DFT results

The (100) face of PuRu2Si2 in I4/mmm (8.2 Å film) was studied in PBEsol, where its γ_surf equals 2.28 J m⁻². The (110) surface of WIr2Al in P4/mmm (4.0 Å film) was studied in PET-MAD-S 1.6 (machine-learned potential), where its γ_surf equals 2.90 J m⁻². Within HISS, the (10-11) surface of Ta2Nb2C3 in R-3m (10.7 Å film) (remark: doubtful: it includes the strain energy of another functional's geometry) is found to have a γ_surf of 3.33 J m⁻². Within HISS, the (100) face of SrRh2Sn2 in I4/mmm (6.6 Å film) (remark: doubtful: it includes the strain energy of another functional's geometry) is found to have a γ_surf of 1.22 J m⁻². The (001) face of Ba2Se3 in P-1 (13.0 Å film) was studied in HSE06, where its γ_surf equals 0.18 J m⁻². The (100) face of Ta6Nb5 in C2/m (17.6 Å film) was studied in HISS (remark: doubtful: it includes the strain energy of another functional's geometry), where its γ_surf equals 2.79 J m⁻². Within MACE-MPA-0 (machine-learned potential), the (101) face of Pd5Ni in P4/mmm (10.6 Å film) is found to have a γ_surf of 1.69 J m⁻². Within r2SCAN, the (100) face of YPd2Zn4 in P4_2/mnm (11.0 Å film) is found to have a γ_surf of 1.57 J m⁻². The (10-10) face of Mg4NiAu2 in R-3m (3.9 Å film) was studied in PET-OMat-S (machine-learned potential), where its γ_surf equals 0.96 J m⁻². The (001) face of Pd2Au in C2/c (6.9 Å film) was studied in r2SCAN, where its γ_surf equals 1.25 J m⁻². Within HSE06, the (110) face of Ta8Co in I4/mmm (6.8 Å film) (remark: doubtful: it includes the strain energy of another functional's geometry) is found to have a γ_surf of 2.86 J m⁻². Within r2SCAN+SOC, the (110) face of Cs2TaBr6 in Fm-3m (7.5 Å film) (remark: doubtful: it includes the strain energy of another functional's geometry) is found to have a γ_surf of 0.11 J m⁻². The (101) surface of Nb5W4Mo in P4/mmm (12.6 Å film) was studied in HISS (remark: doubtful: it includes the strain energy of another functional's geometry), where its γ_surf equals 3.55 J m⁻². The (11-20) face of Ga3Al2PSb4 in R3m (6.4 Å film) was studied in SevenNet-l3i5 (machine-learned potential), where its γ_surf equals 0.44 J m⁻². Within HSE06, the (101) face of AuAgIn4 in P4/mmm (3.8 Å film) (remark: doubtful: it includes the strain energy of another functional's geometry) is found to have a γ_surf of 0.53 J m⁻². The (100) face of Ga3Al2As2Sb3 in I-4m2 (6.3 Å film) was studied in r2SCAN (remark: doubtful: the cells may differ in a second way, such as a distortion that only some of them made, so their differences needn't come from the stated change), where its γ_surf equals 0.67 J m⁻².